Computed values

| formula | space group | case | functional | remark | result |
|---|---|---|---|---|---|
| Sr3TiFe2O9 | P4/mmm | - | PBEsol+DMFT | - | largest screened d-shell local moment in the paramagnetic phase 3.740 μB; instantaneous d-shell moment (maximum over sites) 3.902 μB |
| ZnTiBr6 | R-3 | - | PBEsol+DMFT | - | largest screened d-shell local moment in the paramagnetic phase 0.000 μB; instantaneous d-shell moment (maximum over sites) 1.352 μB |
| MnSiN2 (manganese silicon nitride) | #166 | - | PBEsol+DMFT | not the ground state | largest screened d-shell local moment in the paramagnetic phase 2.863 μB; instantaneous d-shell moment (maximum over sites) 3.127 μB |
| Pd6Fe2V | #69 | -3% uniaxial strain along [001] | PBEsol+DMFT | - | largest screened d-shell local moment in the paramagnetic phase 2.563 μB; instantaneous d-shell moment (maximum over sites) 2.782 μB |
| NbHfZnC | #10 | - | PBEsol+DMFT | - | largest screened d-shell local moment in the paramagnetic phase 0.119 μB; instantaneous d-shell moment (maximum over sites) 1.709 μB; quasiparticle mass renormalization 1.045 |
| Al8PtIrFe6 | #139 | - | PBEsol+DMFT | - | largest screened d-shell local moment in the paramagnetic phase 0.663 μB; instantaneous d-shell moment (maximum over sites) 1.747 μB; quasiparticle mass renormalization 1.639 |
| TaW2Mo5 | P42/mmc | - | PBEsol+DMFT | - | largest screened d-shell local moment in the paramagnetic phase 0.000 μB; instantaneous d-shell moment (maximum over sites) 1.748 μB; quasiparticle mass renormalization 1.070 |
| CaMnCl5 | C2/c | - | PBEsol+DMFT | - | largest screened d-shell local moment in the paramagnetic phase 4.061 μB; instantaneous d-shell moment (maximum over sites) 4.151 μB |
| CoFeSc2 | #123 | - | PBEsol+DMFT | - | largest screened d-shell local moment in the paramagnetic phase 0.610 μB; instantaneous d-shell moment (maximum over sites) 1.769 μB; quasiparticle mass renormalization 1.591 |
| GaAl3Au2Ti2 | #69 | - | PBEsol+DMFT | - | largest screened d-shell local moment in the paramagnetic phase 0.168 μB; instantaneous d-shell moment (maximum over sites) 1.664 μB; quasiparticle mass renormalization 1.155 |
| SnAl5Pd3Ru3 | #35 | +0.5% biaxial strain in the (001) plane | PBEsol+DMFT | - | largest screened d-shell local moment in the paramagnetic phase 0.035 μB; instantaneous d-shell moment (maximum over sites) 1.372 μB; quasiparticle mass renormalization 1.052 |
| FeLuSi | #129 | - | PBEsol+DMFT | - | largest screened d-shell local moment in the paramagnetic phase 0.247 μB; instantaneous d-shell moment (maximum over sites) 1.671 μB; quasiparticle mass renormalization 1.244 |
| Ni2PtMnW2 | #99 | -0.8% biaxial strain in the (100) plane | PBEsol+DMFT | - | largest screened d-shell local moment in the paramagnetic phase 2.581 μB; instantaneous d-shell moment (maximum over sites) 3.043 μB |
| CuPdO2 | #166 | - | PBEsol+DMFT | - | largest screened d-shell local moment in the paramagnetic phase 0.663 μB; instantaneous d-shell moment (maximum over sites) 1.104 μB; quasiparticle mass renormalization 2.208 |
| Al4CuCo3 | #10 | +3.6% uniaxial strain along [001], other dimensions held | PBEsol+DMFT | - | largest screened d-shell local moment in the paramagnetic phase 0.228 μB; instantaneous d-shell moment (maximum over sites) 1.365 μB; quasiparticle mass renormalization 1.410 |
| BiNiPbF | #129 | +1.5% uniaxial strain along [001] | PBEsol+DMFT | - | largest screened d-shell local moment in the paramagnetic phase 0.129 μB; instantaneous d-shell moment (maximum over sites) 0.979 μB; quasiparticle mass renormalization 1.425 |
| Au4Pd3Mn | #71 | - | PBEsol+DMFT | - | largest screened d-shell local moment in the paramagnetic phase 4.163 μB; instantaneous d-shell moment (maximum over sites) 4.232 μB |
| MnP-type PdSi | Pnma | at 4.5 GPa | PBEsol+DMFT | - | largest screened d-shell local moment in the paramagnetic phase 0.000 μB; instantaneous d-shell moment (maximum over sites) 0.779 μB; quasiparticle mass renormalization 1.013 |
| AlCuIrNb | #131 | - | PBEsol+DMFT | - | largest screened d-shell local moment in the paramagnetic phase 0.153 μB; instantaneous d-shell moment (maximum over sites) 1.715 μB; quasiparticle mass renormalization 1.088 |
| CoRh3 | #194 | - | PBEsol+DMFT | - | largest screened d-shell local moment in the paramagnetic phase 1.013 μB; instantaneous d-shell moment (maximum over sites) 1.746 μB; quasiparticle mass renormalization 1.743 |
| Sn2InFe3 | #191 | at 8 GPa | PBEsol+DMFT | - | largest screened d-shell local moment in the paramagnetic phase 1.388 μB; instantaneous d-shell moment (maximum over sites) 2.077 μB; quasiparticle mass renormalization 3.521 |
| Al4RuCo3 | #229 | - | PBEsol+DMFT | - | largest screened d-shell local moment in the paramagnetic phase 0.077 μB; instantaneous d-shell moment (maximum over sites) 1.326 μB; quasiparticle mass renormalization 1.326 |
| Co7Mo6 | #166 | at 3 GPa | PBEsol+DMFT | - | largest screened d-shell local moment in the paramagnetic phase 0.467 μB; instantaneous d-shell moment (maximum over sites) 1.778 μB; quasiparticle mass renormalization 1.381 |
| V4TaZr | #24 | - | PBEsol+DMFT | - | largest screened d-shell local moment in the paramagnetic phase 0.291 μB; instantaneous d-shell moment (maximum over sites) 1.911 μB; quasiparticle mass renormalization 1.196 |
| AlPt2Pd2 | #139 | - | PBEsol+DMFT | - | largest screened d-shell local moment in the paramagnetic phase 0.000 μB; instantaneous d-shell moment (maximum over sites) 0.695 μB; quasiparticle mass renormalization 1.006 |
| Cr2N (dichromium nitride) | #136 | - | PBEsol+DMFT | - | largest screened d-shell local moment in the paramagnetic phase 0.621 μB; instantaneous d-shell moment (maximum over sites) 2.096 μB; quasiparticle mass renormalization 1.700 |
| ordered Zr0.2Ti0.8N | #139 | - | PBEsol+DMFT | - | largest screened d-shell local moment in the paramagnetic phase 0.117 μB; instantaneous d-shell moment (maximum over sites) 1.446 μB; quasiparticle mass renormalization 1.187 |
| Ba2CuO2F2 | I4/mmm | at 4 GPa | PBEsol+DMFT | - | largest screened d-shell local moment in the paramagnetic phase 0.767 μB; instantaneous d-shell moment (maximum over sites) 0.905 μB |
| SnNi2La2SiAs2 | #99 | +1% biaxial strain in the (001) plane, other dimensions held | PBEsol+DMFT | - | largest screened d-shell local moment in the paramagnetic phase 0.076 μB; instantaneous d-shell moment (maximum over sites) 0.978 μB; quasiparticle mass renormalization 1.153 |
| Co4Mn2SiGe | #123 | +2% biaxial strain in the (001) plane | PBEsol+DMFT | - | largest screened d-shell local moment in the paramagnetic phase 3.428 μB; instantaneous d-shell moment (maximum over sites) 3.602 μB |
| V2Si | #140 | - | PBEsol+DMFT | - | largest screened d-shell local moment in the paramagnetic phase 0.273 μB; instantaneous d-shell moment (maximum over sites) 1.909 μB; quasiparticle mass renormalization 1.332 |
| Ti2PdNi3Al2 | P3m1 | -1% uniaxial strain along [1-100] | PBEsol+DMFT | - | largest screened d-shell local moment in the paramagnetic phase 0.139 μB; instantaneous d-shell moment (maximum over sites) 1.622 μB; quasiparticle mass renormalization 1.182 |